First-principles data

According to r2SCAN, zinc blende Si0.5Ge0.5 [F-43m] has a volume of 21.4 Å³ per atom.